Computed values

The band of the bend of OH bonded to Hf and Si (one mode per cell) at the reacting site before the step O-HfBr3* + NH3 → O-HfBr2(NH2)* + HBr (earlier: HfBr4 binds at O-H and loses Br as HBr) on α-cristobalite SiO2(101) surface with 4.9 single silanol groups per nm² (1.6 nm² supercell) was studied in rev-vdW-DF2 (remark: not checked against measurements), where its infrared intensity per cell for polarization perpendicular to the surface equals 86 km/mol.